{"compound": "Ta2CN", "space_group": "P-6m2, #187", "system": "(11-20) surface plane, thickness t = 5.9 Å", "method": "hybrid DFT (HSE06)", "work function [eV]": 4.47}
{"compound": "Hf2Au3", "space_group": "P4/nmm", "system": "(001) surface, 14.9 Å film", "method": "hybrid DFT (HSE06)", "work function [eV]": 3.96}